DFT results

Q: What does r²SCAN+U+rVV10 give for RbYNiCl6 (P312)?
A: The electron eff. mass (ab plane) is 26 m_0 and the electron effective mass along c is 24 m_0.

Task: estimate the r²SCAN+rVV10 result for Fe1 P1 Sr1 (No. 129).
Answer: elastic shear modulus 27.5 GPa, E-modulus 66.8 GPa, Poisson's ratio 0.22, volumetric mass density 4.27 g/cm^3, K 36.7 GPa and AU 1.6

Task: estimate the DFT-HSE06 result for Cu1 O9 Rh2 Sr4 (No. 5).
Answer: calculated smallest direct gap 1.03 eV

Q: What does DFT-r2SCAN give for Ag1 Pd1 (No. 141)?
A: The Re εr at 633 nm wavelength is -7.4 and the optical dielectric constant (imaginary part, 633 nm) is 21.

Task: estimate the DFT-r2SCAN result for Cu3 Ge1 La1 (No. 63).
Answer: optical reflectivity R at 450 nm 43 %, optical reflectivity R at 550 nm 50 %, optical reflectivity R at 633 nm 62 % and optical reflectivity R at 650 nm 64 %

Q: What does DFT-r2SCAN give for Rh1 Ta2 W1 (No. 123)?
A: The N(EF) with SOC is 0.62 per eV per atom and the cohesive energy with SOC is 7.27 eV per atom.

Task: estimate the DFT-r2SCAN result for ZrPd6Ag (P4/mmm).
Answer: principal EFG component Vzz at the Zr site -1.22 ×10²¹ V/m², EFG asymmetry parameter η at the Zr site 0.00, modulus of the zirconium nuclear quadrupole coupling e²Qq/h 5.19 MHz, highest nuclear quadrupole resonance frequency of zirconium 1.56 MHz, principal EFG component Vzz at the Ag site 0.94 ×10²¹ V/m² and EFG asymmetry parameter η at the Ag site 0.00

Task: estimate the r²SCAN+rVV10 result for Pu1 Rb3 Sb2 Te6 (No. 12).
Answer: energy separation to the next valence band of the same spin 0.00 eV

Task: estimate the DFT-r2SCAN result for MoFe4Ir15 (P4/mmm).
Answer: N(EF) with SOC 0.80 per eV per atom

Task: estimate the DFT-HSE06 result for Fr1 Ga1 H3 (No. 12).
Answer: calculated energy band gap 3.8 eV

Task: estimate the DFT-r2SCAN result for Al9 Pd1 Sr1 (No. 194).
Answer: principal EFG component Vzz at the Sr site -1.72 ×10²¹ V/m², EFG asymmetry parameter η at the Sr site 0.00, modulus of the strontium nuclear quadrupole coupling e²Qq/h 12.7 MHz, highest nuclear quadrupole resonance frequency of strontium 2.12 MHz, principal EFG component Vzz at the Pd site -1.13 ×10²¹ V/m² and EFG asymmetry parameter η at the Pd site 0.00

Q: What does DFT-r2SCAN give for Ga1 Ni2 Pt5 Y2 (No. 127)?
A: The shortest Ni–Pt bond length is 2.52 Å, the shortest Y–Ni bond length is 2.62 Å and the shortest Pt–Ga bond length is 2.77 Å.